Calculated properties

When filled skutterudite CeOs₄P₁₂ is calculated with r²SCAN, the mean on-site interatomic force constant (IFC) for Ce is 75 N/m, the mean on-site interatomic force constant (IFC) for Os is 363 N/m and the mean on-site interatomic force constant (IFC) for P is 229 N/m.

We ran r²SCAN on Nb2Pd3Se8 (space group Pbam) and found that its mean on-site interatomic force constant (IFC) for Pd is 192 N/m, its mean on-site interatomic force constant (IFC) for Nb is 255 N/m and its mean on-site interatomic force constant (IFC) for Se is 145 N/m.